Computed values

When TiSn4S5Se5 (space group #8) is calculated with HSE06+D3(BJ), the calculated minimum vertical band gap is 1.250 eV and the mh* (harmonic average over directions) is 0.471 m₀.
When a (110)-oriented surface of Ni3Ga2Al (space group #123) (t_film = 8.1 Å) is calculated with r2SCAN, the surface formation energy is 1.37 J m-2.